Computed values

monoclinic Sr<sub>2</sub>AuZnN in P2<sub>1</sub>/m by r2SCAN → shear modulus μ 19.4 GPa, Young's modulus 51.7 GPa, Poisson ratio 0.33, theoretical density 6.42 g/cc, bulk modulus 50.1 GPa, universal anisotropy factor A<sub>U</sub> 0.45
La2CF in R-3m by r2SCAN → shear modulus μ 43.1 GPa, Young's modulus 110 GPa, Poisson ratio 0.27, theoretical density 6.54 g/cc, bulk modulus 78.2 GPa, universal anisotropy factor A<sub>U</sub> 0.78
MnGa2TeO8 in Cmmm by r²SCAN+U → shear modulus μ 111 GPa, Young's modulus 281 GPa, Poisson ratio 0.27, theoretical density 6.10 g/cc, bulk modulus 190 GPa, universal anisotropy factor A<sub>U</sub> 1.7
SrMg2Ag3 in P6/mmm by r2SCAN → shear modulus μ 24.5 GPa, Young's modulus 63.5 GPa, Poisson ratio 0.29, theoretical density 5.59 g/cc, bulk modulus 51.3 GPa, universal anisotropy factor A<sub>U</sub> 0.02
orthorhombic Zr<sub>3</sub>Bi<sub>2</sub>Sb in Cmcm by r²SCAN+rVV10 → shear modulus μ 59.4 GPa, Young's modulus 148 GPa, Poisson ratio 0.25, theoretical density 9.20 g/cc, bulk modulus 96.4 GPa, universal anisotropy factor A<sub>U</sub> 0.60
tetragonal CaCu<sub>2</sub>SiSe<sub>4</sub> in I-42m by r2SCAN → shear modulus μ 12.8 GPa, Young's modulus 35.6 GPa, Poisson ratio 0.39, theoretical density 4.60 g/cc, bulk modulus 48.2 GPa, universal anisotropy factor A<sub>U</sub> 1.7
MgAl2O4 in P3m1 by r2SCAN → shear modulus μ 111 GPa, Young's modulus 281 GPa, Poisson ratio 0.26, theoretical density 3.59 g/cc, bulk modulus 199 GPa, universal anisotropy factor A<sub>U</sub> 0.85 [lab value: MgAl2O4 (Fd-3m): shear modulus = 108 GPa; MgAl2O4 (spinel, Fd-3m): Young's modulus = 238 GPa (ceramic, 5% porosity), Poisson's ratio = 0.26 (ceramic, Raytran spinel), density = 3.6 g/cm³ (298 K), bulk modulus = 197 GPa (adiabatic)]
cubic chromium monogermanide in P2<sub>1</sub>3 by r2SCAN → shear modulus μ 70.6 GPa, Young's modulus 161 GPa, Poisson ratio 0.14, theoretical density 7.06 g/cc, bulk modulus 74.7 GPa, universal anisotropy factor A<sub>U</sub> 0.02
orthorhombic CaPdP<sub>2</sub>O<sub>7</sub> in Imma by r2SCAN → shear modulus μ 39.3 GPa, Young's modulus 101 GPa, Poisson ratio 0.29, theoretical density 3.85 g/cc, bulk modulus 75.6 GPa, universal anisotropy factor A<sub>U</sub> 0.88
tetragonal SrLaGe<sub>4</sub> in I-4m2 by r2SCAN → shear modulus μ 28.4 GPa, Young's modulus 73.5 GPa, Poisson ratio 0.29, theoretical density 5.79 g/cc, bulk modulus 59.1 GPa, universal anisotropy factor A<sub>U</sub> 0.09
monoclinic Ba<sub>2</sub>Mn<sub>2</sub>S<sub>5</sub> in C2/m by r2SCAN → shear modulus μ 25.6 GPa, Young's modulus 65.3 GPa, Poisson ratio 0.27, theoretical density 4.12 g/cc, bulk modulus 47.4 GPa, universal anisotropy factor A<sub>U</sub> 0.34
seligmannite PbCuAsS<sub>3</sub> by r2SCAN → shear modulus μ 17.2 GPa, Young's modulus 43.5 GPa, Poisson ratio 0.27, theoretical density 5.28 g/cc, bulk modulus 29.1 GPa, universal anisotropy factor A<sub>U</sub> 0.92 [lab value: density = 5.41 g/cm³ (seligmannite, calculated from cell, X-ray cell)]
tetragonal Zr<sub>4</sub>NiRu in I422 by r2SCAN → shear modulus μ 20.9 GPa, Young's modulus 59.3 GPa, Poisson ratio 0.42, theoretical density 7.52 g/cc, bulk modulus 116 GPa, universal anisotropy factor A<sub>U</sub> 2.9
tetragonal Ti<sub>2</sub>MoAu in P4/mmm by r2SCAN → shear modulus μ 46.2 GPa, Young's modulus 127 GPa, Poisson ratio 0.38, theoretical density 9.94 g/cc, bulk modulus 169 GPa, universal anisotropy factor A<sub>U</sub> 0.50
Ca3Ni4Ga2 in C2/m by r2SCAN → shear modulus μ 29.9 GPa, Young's modulus 78.7 GPa, Poisson ratio 0.32, theoretical density 4.94 g/cc, bulk modulus 70.1 GPa, universal anisotropy factor A<sub>U</sub> 0.89
monoclinic C<sub>6</sub>H<sub>6</sub>N<sub>2</sub>S in P2<sub>1</sub>/c by r²SCAN+rVV10 → shear modulus μ 4.3 GPa, Young's modulus 11.7 GPa, Poisson ratio 0.35, theoretical density 1.49 g/cc, bulk modulus 12.4 GPa, universal anisotropy factor A<sub>U</sub> 3.7
orthorhombic NiPdB in Fdd2 by r2SCAN → shear modulus μ 62.2 GPa, Young's modulus 170 GPa, Poisson ratio 0.37, theoretical density 9.02 g/cc, bulk modulus 211 GPa, universal anisotropy factor A<sub>U</sub> 1.2
orthorhombic CoPtO<sub>4</sub> in Fdd2 by r²SCAN+U → shear modulus μ 112 GPa, Young's modulus 283 GPa, Poisson ratio 0.26, theoretical density 8.96 g/cc, bulk modulus 191 GPa, universal anisotropy factor A<sub>U</sub> 2.0
monoclinic SrFeP<sub>2</sub>O<sub>7</sub> in P2<sub>1</sub>/c by r²SCAN+U → shear modulus μ 38.8 GPa, Young's modulus 98.1 GPa, Poisson ratio 0.26, theoretical density 3.73 g/cc, bulk modulus 68.1 GPa, universal anisotropy factor A<sub>U</sub> 0.36
Mg4ZrAg5 in P4/mmm by r2SCAN → shear modulus μ 30.7 GPa, Young's modulus 81.2 GPa, Poisson ratio 0.32, theoretical density 6.56 g/cc, bulk modulus 77.1 GPa, universal anisotropy factor A<sub>U</sub> 3.1
orthorhombic Sr<sub>2</sub>NiCuGe<sub>4</sub> in Amm2 by r2SCAN → shear modulus μ 42.0 GPa, Young's modulus 105 GPa, Poisson ratio 0.26, theoretical density 6.04 g/cc, bulk modulus 70.4 GPa, universal anisotropy factor A<sub>U</sub> 0.27
cubic ordered Sr<sub>0.25</sub>Ca<sub>0.75</sub>F<sub>2</sub> in Pm-3m by r2SCAN → shear modulus μ 40.8 GPa, Young's modulus 106 GPa, Poisson ratio 0.29, theoretical density 3.53 g/cc, bulk modulus 85.1 GPa, universal anisotropy factor A<sub>U</sub> 0.30
orthorhombic titanium(IV) oxide in Pnma by r2SCAN → shear modulus μ 23.0 GPa, Young's modulus 52.1 GPa, Poisson ratio 0.13, theoretical density 2.70 g/cc, bulk modulus 11.9 GPa, universal anisotropy factor A<sub>U</sub> 7.5 [lab value: TiO2 (P42/mnm): Young's modulus = 284.2 GPa (density 4250 kg/m3, read from graph), Poisson's ratio = 0.28 (296 K, purity 99.6%, sample density 4.01 g/cm3); TiO2 (phase not stated): shear modulus = 113.54 GPa (single crystal, 298 K); TiO2 (rutile, P42/mnm): density = 4.25 g/cm³, bulk modulus = 215.5 GPa (adiabatic, ultrasonic)]
orthorhombic Ti<sub>6</sub>CrCo<sub>5</sub> in Cmmm by r2SCAN → shear modulus μ 86.1 GPa, Young's modulus 219 GPa, Poisson ratio 0.27, theoretical density 6.60 g/cc, bulk modulus 161 GPa, universal anisotropy factor A<sub>U</sub> 0.05